MnFe₃ (#223) by r²SCAN → average net Bader charge per Mn atom 0.19 e, average net Bader charge per Fe atom -0.06 e
MgAu₈Al₂ (#2) by r²SCAN → calculated Eg^SOC 0.00 eV
KNaSmNbO₅ (#129) by r²SCAN → Na quadrupolar coupling constant CQ (absolute value) 1.87 MHz, Na NQR frequency ν_NQR (highest line) 0.933 MHz, electric field gradient Vzz at Nb 9.34 ×10²¹ V/m², (Vxx − Vyy)/Vzz at the Nb site 0.00, Nb quadrupolar coupling constant CQ (absolute value) 72.3 MHz, Nb NQR frequency ν_NQR (highest line) 12.0 MHz
V₃CoNi₁₂ (#123) by r²SCAN → local magnetic moment on Co 2.09 μB
La₂PH₂I (#164) by r2SCAN shifted to the HSE06 gap → calculated E_onset − Eg 0.51 eV, E_onset (direct absorption, α = 10/μm) 2.57 eV, absorption coefficient at 589 nm from direct transitions 0.00 per μm, ideal solar cell efficiency for a 0.5 μm thick absorber with direct absorption only 12.8 %
TlAg₃ZrTe₄ (#215) by r2SCAN+rVV10 → ΔHf -0.36 eV atom⁻¹
K₂EuSi₄O₁₀F (#11) by r²SCAN → local magnetic moment on Eu 5.91 μB
Ru2MnSi (P4/mmm) by r²SCAN → volume per atom 12.7 Å³/atom